Compound & Space group & System & Functional & Heat of solution of antimony on the molybdenum sublattice [eV] & Solution energy of Sb on the Mo site at saturation [eV] & Volume change per Sb atom substituting for Mo [Å^3] \\
\hline
trigonal dimolybdenum carbide (Mo2C) & P-31m & Sb in dilute solid solution & r²SCAN & 3.73 & 3.73 & 5.5 \\